DFT results

## clean Cu(111), reaction [C4H9S]* + Hf(NO3)4 → NO3* + [C4H9S]Hf(NO3)3 at a full inhibitor layer of butanethiol (bound by BuSH → C4H9S* + ½ H2; 6.1 per nm²), less one molecule per cell,, supercell area of 1.48 nm²
r2SCAN+rVV10 results
remark: not checked against measurements
reaction energy (from the separated reactants to the separated products): 1.51 eV

## aqueous SiF$_{3}$-SnH$_{3}$ + OH⁻ reaction (Si–Sn cleavage, SiGeSn cluster model), 3 extra explicit H2O, [etchant] = 1 M, associative pathway
DLPNO-CCSD(T)/CBS//B3LYP-D4 plus ωB97M-V/SMD solvation results
remark: this method missed its lab check; the change with temperature is unreliable; rough, as its top isn't a saddle
log10 of the Eyring rate per bond in s⁻¹ (80 °C, 1 mol/L of etchant): 5.9

## θ-aluminum(III) oxide, oxygen vacancy, charge -1, spin 1/2, on the O site with 3 Al at a mean 1.79 Å, about Cs symmetry, nucleus: O with 4 Al at 1.88 to 1.98 Å, 4.4 Å from the atom with the most spin, mean of 2 alike
HSE06 results
net p spin on the atom (in its PAW sphere): 0.015 electrons

## rhombohedral Na$_{5}$Sn$_{2}$ (No. 166), crystal structure from r2SCAN
HSE06 + Boltzmann transport with a constant mean free path results
remark: the same calculation in r2SCAN missed its lab check; a component's sign depends on the scattering that is assumed
ordinary weak-field Hall coefficient at 295 K (negative if electron-like) (field along a): 11.2 ×10⁻¹⁰ m³/C
ordinary weak-field Hall coefficient at 295 K (negative if electron-like) (field along c): -0.523 ×10⁻¹⁰ m³/C
ordinary weak-field Hall coefficient at 295 K (negative if electron-like) (averaged over directions): 7.31 ×10⁻¹⁰ m³/C

## HfZrO4 (Pc), Ga on Hf's site next to interstitial H, polar orthorhombic phase, Hf and Zr in alternate (001) planes, charge 0, atom: O with 1 Hf at 2.05 Å and 2 Zr at 2.06 to 2.18 Å, 1.8 Å from the defect
HSE06 ΔSCF on r2SCAN geometries results
remark: such values missed their lab check
core-level O 1s binding-energy shift (relative to the same site in the perfect crystal): -0.41 eV
core-level O 1s binding-energy shift (relative to the mean over O's sites in the perfect crystal): -0.16 eV

## L10 PdZn (No. 123), crystal structure from r2SCAN
HSE06 results
mean Fermi velocity: 14.1 ×10⁵ m/s

## dissociative attachment of a free electron to GaClI$_{2}$ (gas phase, products GaI$_{2}$⁻ and Cl)
r2SCAN-D4//ωB97X-D3(BJ) results
remark: not checked against measurements
thermochemical threshold energy at 0 K: 0.90 eV

## clean TiN(100) versus amorphous Al$_{2}$O$_{3}$ with a surface OH density of 7.2 per nm², initial uptake of bis(ethylbenzene)molybdenum after the inhibitor (dimethylamino)trimethylsilane (100 Pa; a layer with a one-molecule gap in each cell wherever it stays), precursor partial pressure 10 Pa
transition-state theory on optB88-vdW//r2SCAN+rVV10 (no better than guessing on published processes) results
remark: r2SCAN+rVV10 missed its lab check on sticking probabilities; first steps on ideal surfaces, not a film's selectivity; one patch of a glass that a learned potential made; the limits are for a further step that takes 1 s or no time; the slab has a lower form; this approach missed its lab check on selectivity
lower limit of log10 of the uptake rate on TiN(100) over that on Al2O3 (150 °C): 7.0
upper limit of log10 of the uptake rate on TiN(100) over that on Al2O3 (150 °C): 19.1

## gaseous NbO(OH)3, name: trihydroxooxoniobium
binary-encounter-Bethe (BEB) theory on Hartree-Fock orbitals with an ωB97M-V threshold results
remark: not checked against measurements; Hartree-Fock's electronic state may differ from DFT's
total electron-impact ionization cross section at 100 eV: 10.5 Å²
total electron-impact ionization cross section at 200 eV: 9.10 Å²
total electron-impact ionization cross section at 500 eV: 5.73 Å²
total electron-impact ionization cross section at 1000 eV: 3.57 Å²

## clean Ir(111), Ge atom (in GeH; bonded to H, and to 3 Ir of the surface) of reacted GeH4 (split into GeH (on Ir) and 3 × H (on Ir)), coverage 0.98 × 10¹⁴ cm⁻²
r2SCAN ΔSCF on r2SCAN+rVV10 geometries results
remark: not checked against measurements; a 3p hole stands in for the 3d one; other products may be lower
core-level Ge 3d5/2 binding-energy shift (relative to Ge bonded to 4 H in gaseous GeH4, after adding the adsorbate-free surface's work function): -1.98 eV
initial-state part of the Ge 3d5/2 shift (relative to Ge bonded to 4 H in gaseous GeH4, after adding the adsorbate-free surface's work function): 1.73 eV
final-state (screening) part of the Ge 3d5/2 shift (relative to Ge bonded to 4 H in gaseous GeH4, after adding the adsorbate-free surface's work function): -3.71 eV

## hexagonal gallium mononitride (GaN) (No. 186), (0001) intrinsic stacking fault with ...ABABCACA... stacking, n = 2×10²⁰ cm⁻³
r2SCAN results
expansion normal to the fault: 0.008 Å

## monoclinic (P21/c) HfO$_{2}$ with Sc on 3.12% of cation sites and F on 1.56% of anion sites, zero pressure, one Hf$_{31}$ScO$_{63}$F SQS
LDA results
remark: not checked against measurements
mean optical permittivity: 4.94

## dissociation of adsorbed RuCl₂(CO)₃ into adsorbed RuCl₂(CO)₂ and CO on the Al-terminated RuAl(100) surface
r2SCAN+rVV10//rev-vdW-DF2 results
remark: this method puts whole depositions too far uphill
reaction energy (each species adsorbed separately): -0.09 eV

## OH-terminated α-cristobalite SiO$_{2}$(101) bearing 4.9 single Si–OH groups per square nanometer, Cl atom (in Cl3HfMgO; bonded to Hf) of the adsorbed product of the step Mg-O-H* + HfCl4 → Mg-O-HfCl3* + HCl (earlier: MgCp2 binds at O-H and loses Cp as CpH, then H2O replaces the grafted group's Cp with OH, releasing CpH), coverage 0.61 × 10¹⁴ cm⁻²
HSE06 ΔSCF on r2SCAN+rVV10 geometries results
remark: its lab check passed, but had no case like this; the product may have lower forms
core-level Cl 2p3/2 binding energy (from the vacuum level of the adsorbate-free surface, calibrated to one measured line): 204.90 eV

## amorphous In-Ga-Zn oxide (In:Ga:Zn = 2:1:3), Zn atom (bonded to 4 O; to 5 O without the defect; 2.18 Å from the defect) at an O vacancy holding two H (charge +2; as one H on metal and a hydroxyl; the missing O was bonded to 1 In and 3 Zn; nearest metals Zn at 1.7 Å, Zn at 2.2 Å, Zn at 2.2 Å, In at 2.5 Å and Zn at 3.0 Å)
r2SCAN results
remark: such values missed their lab check; a learned potential made the glass
quadrupole coupling C_Q of ⁶⁷Zn: -18.3 MHz
field-gradient asymmetry η: 0.64

## V_O + 2 H near the a-HfO$_{2}$/a-InGaZn$_{4}$O$_{7}$ interface, a-InGaZn$_{4}$O$_{7}$ side of interface 1, d = 1.8 Å
HISS results
remark: one site in one model; one charge is only metastable; the glass itself may hold the carrier; the passivant doesn't stay bonded at the defect; its depth differs with its charge; the same calculation in HSE06 missed its lab check
transition level above valence band of amorphous InGaZn4O7 (+4/+2): 3.47 eV

## charge-compensated Ga-doped tetragonal Hf$_{0.5}$Zr$_{0.5}$O$_{2}$ (P42/nmc) with Ga on 12.5% of cation sites and vacancies on 3.12% of O sites, ε$_{xx}$ = ε$_{yy}$ = +2% referred to the polar phase's (001) plane, this phase's own lowest-energy orientation, one SQS realization, Hf$_{14}$Zr$_{14}$Ga$_{4}$O$_{62}$
LDA results
remark: not checked against measurements; the tetragonal cell is distorted, and is tetragonal only on average
shortest edge of the pseudocubic cell: 4.957 Å
middle edge of the pseudocubic cell: 5.074 Å
longest edge of the pseudocubic cell: 5.296 Å

## a-InZnO (In:Zn = 1:5), Zn atom (bonded to 3 O and 1 H; to 4 O without the defect; 1.73 Å from the defect) at an O vacancy holding one H (charge -1; as H on metal; the missing O was bonded to 1 In and 3 Zn; nearest metals Zn at 1.8 Å, Zn at 2.2 Å, In at 2.3 Å, Zn at 2.5 Å and Zn at 3.1 Å)
HSE06 on r2SCAN geometries results
remark: such values missed their lab check; a learned potential made the glass; it may ionize in a larger cell; metals trap two of the electrons, and in HSE06 such forms are almost never as stable as charge +1
quadrupole coupling C_Q of ⁶⁷Zn: -21.5 MHz

## amorphous InGaZnO4 of low density (4.75 g/cm³), Ga atom (bonded to 4 O; 3.82 Å from the defect) at an O vacancy (charge 0; the missing O was bonded to 1 In and 2 Ga; nearest metals Ga at 1.5 Å, In at 1.9 Å, Ga at 2.7 Å, Zn at 3.2 Å and Zn at 3.3 Å)
LAK on r2SCAN geometries results
remark: such values missed their lab check; a learned potential made the glass; the sign means little, as η is near 1
quadrupole coupling C_Q of ⁷¹Ga: 13.9 MHz

## SiH3OC(CH3)(CHC(CH3)(O)) adsorbed on Si-terminated MnP-type RhSi(011) (axes b < a < c)
RPBE//rev-vdW-DF2 results
remark: the same calculation in rev-vdW-DF2 missed its lab check; a lower, chelated state may have been missed
adsorption energy (negative if bound): -0.30 eV
formation energy (against CH4(g), H2O(g), SiH4(g) and H2(g)): 5.91 eV

## gas-phase dissociative ionization e⁻ + Zr(tBu)Cl3 → ZrCl3⁺ + tBu + 2 e⁻
B2GP-PLYP-D3(BJ)//ωB97X-D3(BJ) results
remark: not checked against measurements
thermochemical threshold energy at 0 K: 10.57 eV

## thermal ALD of Ni2Si on Ni-terminated δ-Ni2Si(100) (axes b < a < c) from Ni(CH2CHCH2)2, then SiH3N(CH3)2, doses: 10 Pa for 2 s then 100 Pa for 10 s, with 5 s purges
a mean-field microkinetic model on RPBE//rev-vdW-DF2 (worse than guessing on published processes) results
remark: this model missed its lab check; growth from the precursor alone may be false; the precursor already loosens a ligand as it lands; the model has no sink for the precursor's carbon, so any that stays limits growth; saturation is unsure, as dense layers rebuild the surface; unlimited, CVD-like growth from an endless supply of gas, with solid C favoured
net Ni growth per cycle (300 °C): 130000 atoms/nm²
net Si growth per cycle (300 °C): 53000 atoms/nm²
net Ni growth per cycle (400 °C): 170000 atoms/nm²
net Si growth per cycle (400 °C): 100000 atoms/nm²

## bare TiN(100), reaction [C6H6N]* + Ru(dmbd)(CO)3 → [C6H6N]Ru(dmbd)(CO)2* + CO (Ru(dmbd)(CO)3 = tricarbonyl(2,3-dimethylbutadiene)ruthenium) at a full inhibitor layer of aniline (bound by aniline → C6H6N* + ½ H2; 4.5 per nm²), less one molecule per cell,, 1.78 nm² cell
rev-vdW-DF2//r2SCAN+rVV10 results
remark: not checked against measurements; an unconfirmed saddle
transition-state energy (relative to the separated reactants): 2.06 eV
activation barrier (from the adsorbed state): 2.32 eV

## amorphous oxide with a metal composition of In:Ga:Zn = 2:1:1, O atom (bonded to 3 In and 1 Zn; 3.59 Å from the defect) at an O vacancy (charge 0; the missing O was bonded to 2 In and 2 Zn; nearest metals Zn at 1.6 Å, Zn at 1.9 Å, In at 2.1 Å, In at 2.5 Å and Ga at 3.4 Å)
LAK on r2SCAN geometries results
remark: such values missed their lab check; a learned potential made the glass
quadrupole coupling C_Q of ¹⁷O: 3.48 MHz

## a shorted capacitor of polar (Pca21) Hf0.5Zr0.5O2 (001) between W(110) electrodes, 8 cation planes thick, ordered alloy, bcc W strained to fit the film, abrupt single-domain model, polarization counted from cubic fluorite, with Nb in place of all the outermost cations and 1/2 O added for each outermost cation at its top interface, polarized toward the top interface
r2SCAN+rVV10 results
remark: not checked against measurements
shift of the top interface's electron barrier from the stoichiometric interface's: -0.39 eV

## 4H-carborundum (No. 186), defect pair of an aluminum-on-silicon substitution and a native carbon interstitial, 4H polytype, charge 0, spin 1/2, on the quasi-cubic site of Si, about Cs symmetry, nucleus: C with 1 C at 1.28 Å, 2 Si at 1.80 to 1.98 Å and 1 Al at 2.17 Å, part of the defect and with the most spin, mean of 2 alike
DD-PBE0 on HSE06 geometries results
isotropic ¹³C hyperfine coupling a: 85.2 MHz
axial ¹³C hyperfine coupling b (A∥ = a + 2b): 27.7 MHz
net spin on the atom (in its Voronoi cell): 0.282 electrons

## metal-insulator-metal stack of amorphous HfO$_{2}$ and amorphous SiO$_{2}$ with TiN(001) electrodes (oxygen excess of 1.7 nm⁻²), Ti atom (bonded to 1 O at 1.70 Å and 5 N at 2.13 to 2.47 Å; bonded to the added O; 0.3 Å outside the electrode's outer plane against the amorphous SiO2) at interstitial O (2.0 Å into the amorphous SiO2 from the electrode's outer plane) in a stack
PBEsol ΔSCF on r2SCAN geometries results
remark: atoms' shifts narrowly missed their lab check; one small model of the interface
core-level Ti 2p binding-energy shift (relative to the same atom without the defect): 0.53 eV
initial-state part of the Ti 2p shift (relative to the same atom without the defect): -0.02 eV
final-state (screening) part of the Ti 2p shift (relative to the same atom without the defect): 0.55 eV

## CCCC* dissociation to 2 C2* on Mo(110)
harmonic transition-state theory on RPBE//rev-vdW-DF2 results
log10 of the forward rate constant in s⁻¹ (200 °C): 7.1
log10 of the forward rate constant in s⁻¹ (300 °C): 8.1
log10 of the forward rate constant in s⁻¹ (400 °C): 8.9
log10 of the backward rate constant in s⁻¹ (300 °C, per site at unit coverages): -0.4

## clean InP(110), reaction CBr4(g) → CBr3* + Br* (dissociative adsorption; CBr3 goes to the P atom and Br to the In atom) at two top atoms that surface each other across a trough (bare In and bare P), 1.47 nm² cell
r2SCAN+rVV10 results
zero-point correction to the activation barrier (from the adsorbed state): -0.04 eV
zero-point correction to the transition-state energy (relative to the separated reactants): -0.03 eV
zero-point correction to the adsorption energy before reaction: 0.01 eV

## sublimation 1/2 Ga2(C4H7O3)2(Me)4(s) → GaC6H13O3(g) (C4H7O3 has SMILES COC(=O)C(C)[O-]), molecular solid crystallizing in P21/c, primitive cell containing 2 formula units
rev-vdW-DF2 results
remark: this method missed its lab check on differences between like compounds
change in zero-point energy on sublimation: -6.4 kJ/mol

## gaseous AsMe2, name: dimethylarsenic
ωB97M-V without VV10//ωB97X-D3(BJ) results
remark: not checked against measurements
mean static electronic polarizability: 8.96 Å³

## an isolated pair of neutral Xe and La atoms, lowest electronic state found, relative to the separate atoms
scalar-relativistic LDA results
remark: not checked against measurements
interaction energy (0.8 Å apart): 793.8 eV
interaction energy (0.9 Å apart): 511.8 eV
interaction energy (1 Å apart): 339.4 eV
interaction energy (1.1 Å apart): 234.1 eV
interaction energy (1.2 Å apart): 165.9 eV
interaction energy (1.3 Å apart): 119.3 eV